amorphous InGaZnO4 of low density (5.53 g/cm³), Zn atom (neighbours O at 1.85, 1.90 and 1.93 Å; nearest metal Ga at 3.01 Å; 2.41 Å from the defect) at an O vacancy holding one H (charge 0; as H on metal; the missing O was bonded to 2 In and 1 Zn; nearest metals In at 1.9 Å, In at 2.3 Å, Zn at 2.4 Å, In at 3.2 Å and Zn at 3.3 Å); LAK on r2SCAN geometries (remark: not checked against measurements; a learned potential made the glass; the isotropic part lacks core polarization; this form is never the stable one in HSE06); isotropic HFCC of ⁶⁷Zn -1.8 MHz; ⁶⁷Zn hyperfine coupling Axx (smallest-magnitude principal value) 0.9 MHz; ⁶⁷Zn hyperfine principal value (intermediate in magnitude) -2.6 MHz; principal ⁶⁷Zn HFCC (largest in magnitude) -3.6 MHz